DFT results

[r²SCAN] Ba5 Pd6 (#65): atomic volume = 29.3 Å^3/atom
[r²SCAN] Ti3VMo (P21/m): atomic volume = 16.2 Å^3/atom
[r²SCAN+rVV10] zincblende GaSb: atomic volume = 28.5 Å^3/atom
[r²SCAN] La1 Na1 Ni1 (#164): atomic volume = 31.4 Å^3/atom
[r²SCAN+rVV10] CsNaSn (P-3m1): atomic volume = 52.9 Å^3/atom
[r²SCAN+rVV10] MgO2 (Pa-3): atomic volume = 9.3 Å^3/atom
[r²SCANh] LaLu7Ta8O32 (C2): atomic volume = 12.1 Å^3/atom
[r²SCAN] Mg1 Si2 Sr1 (#62): atomic volume = 22.8 Å^3/atom